Nb_Mo–V_S complex in free-standing monolayer 2H-MoS2
functional: rev-vdW-DF2
most stable charge state for EF at midgap: -1 e